First-principles data

When TaNiSi (tantalum nickel silicide) [F-43m] is calculated with LDA, the D(E) averaged from about 0.4 eV below to about 0.4 eV above EF is 0.774 states/eV per atom.
We ran SevenNet-0 (machine-learned potential) on MnNiSn [F-43m] and found that its bulk modulus is 84 GPa.